Crystal; Space group; System; Functional; Remark; Result
ScGaAl2N4; P4mm; -; PBEsol; -; lowest optical phonon at the zone centre (negative if imaginary) 149.0 cm⁻¹
ScInAl2N4; P2/m; -; r2SCAN; -; "lowest optical phonon at the zone centre (negative if imaginary) 156.1 cm⁻¹; mean lattice thermal conductivity at 300 K 14.61 W/(m K); mean lattice thermal conductivity at 300 K with a single isotope of each element 14.62 W/(m K)"
B2PSb; R3m; uniaxial strain ε = +1% along [11-20]; PBEsol; doubtful: differences from other cells or methods may come from unequal k-meshes, smearings or other settings; lowest optical phonon at the zone centre (negative if imaginary) 82.00 cm⁻¹
Ag2RuBr6; Fm-3m; using the K2RuBr6 cell parameters; PBEsol; -; lowest optical phonon at the zone centre (negative if imaginary) -80.29 cm⁻¹